Calculated properties

Q: What does EV93 give for C6H12N2PdS4 (P-1) (remark: doubtful)?
A: The effective mass of electrons is 6.65 m₀.